[vdW-DF2] Sr2YSbO6 (R-3, no. 148): electron effective mass = 0.44 m0
[HSE06+D3(BJ)] ordered HfS1.4Se0.6 (Cm, no. 8), 2D sheet, number of layers: 1 (remark: doubtful): electron effective mass = 0.41 m0
[LAK] Mg4NbSbAs6 (Cm, no. 8): electron effective mass = 0.53 m0
[HSE06+D3] VTe2H (R3m, no. 160), 2D sheet, number of layers: 1: electron effective mass = 0.48 m0
[HISS] Al2CS (I-42d, no. 122): electron effective mass = 0.32 m0
[SG4] Ca5MgTeS5 (Cm) (remark: doubtful): electron effective mass = 0.42 m0
[DFT-PBEsol] BiSbOS2 (Cm, no. 8) (remark: doubtful): electron effective mass = 0.25 m0
[DFT (LDA)] ZrMoO4 (I4_1/amd, no. 141) (remark: doubtful: the gap is so narrow that the bands may be inverted): electron effective mass = 0.80 m0